* O-deficient antipolar orthorhombic (Pbca) Hf₀.₅Zr₀.₅O₂ with 1.56% of the O sites vacant, uncompensated, in-plane cell vectors of the polar phase's (111) plane scaled by +2% biaxial strain, own orientation of lowest energy, one special quasi-random Hf₁₆Zr₁₆O₆₃ cell: r2SCAN (remark: not checked against measurements) shortest pseudocubic lattice parameter 5.080 Å, median of the three pseudocubic lattice parameters 5.111 Å, longest pseudocubic axis 5.297 Å
* Y/P co-substituted HfO₂ (monoclinic, P21/c) with cation fractions of 6.25% and 6.25%, respectively, fully relaxed Hf₂₈Y₂P₂O₆₄ supercell, one special quasi-random structure: LDA (remark: not checked against measurements) shortest pseudocubic lattice parameter 5.093 Å, median of the three pseudocubic lattice parameters 5.119 Å, longest pseudocubic axis 5.290 Å
* antipolar orthorhombic (Pbca) Hf0.25Zr0.75O2 with Y on 12.5% of the cation sites and compensating vacancies on 3.12% of the O sites, stress-free, one quasi-random Zr21Hf7Y4O62 cell: PBEsol shortest pseudocubic lattice parameter 5.063 Å, median of the three pseudocubic lattice parameters 5.125 Å, longest pseudocubic axis 5.253 Å
* non-polar orthorhombic (Pbcn) HfO2 with Si on 6.25% of the cation sites and Sn on 6.25% of the cation sites, stress-free, one quasi-random Hf28Si2Sn2O64 cell: PBEsol (remark: not checked against measurements) shortest pseudocubic lattice parameter 4.874 Å, median of the three pseudocubic lattice parameters 5.140 Å, longest pseudocubic axis 5.632 Å
* tetragonal polymorph of ZrO₂ (P42/nmc) with 6.25% of its cation sites taken by Sc and 3.12% by W, fully relaxed Zr₂₉Sc₂WO₆₄ supercell, one special quasi-random structure: r²SCAN+rVV10 (remark: not checked against measurements) shortest pseudocubic lattice parameter 5.079 Å, median of the three pseudocubic lattice parameters 5.079 Å, longest pseudocubic axis 5.193 Å
* orthorhombic antipolar ZrO₂ (space group No. 61, Pbca) containing gallium on 6.25% and vanadium on 6.25% of its cation sites, fully relaxed Zr₂₈Ga₂V₂O₆₄ supercell, one special quasi-random structure: r2SCAN (remark: not checked against measurements) shortest pseudocubic lattice parameter 5.003 Å, median of the three pseudocubic lattice parameters 5.073 Å, longest pseudocubic axis 5.227 Å
* antipolar orthorhombic (Pbca) HfO2 with Ba on 6.25% of the cation sites and compensating vacancies on 3.12% of the O sites, clamped to the polar phase's (001) plane at -2% biaxial strain, in its own lowest orientation, one quasi-random Hf30Ba2O62 cell: r2SCAN (remark: not checked against measurements) shortest pseudocubic lattice parameter 4.929 Å, median of the three pseudocubic lattice parameters 5.189 Å, longest pseudocubic axis 5.289 Å
* non-polar orthorhombic (Pbcn) HfO2 with Se on 3.12% of the anion sites, relaxed lattice, Hf₃₂O₆₂Se₂ simulation cell: PBEsol (remark: not checked against measurements) shortest pseudocubic lattice parameter 4.964 Å, median of the three pseudocubic lattice parameters 5.225 Å, longest pseudocubic axis 5.726 Å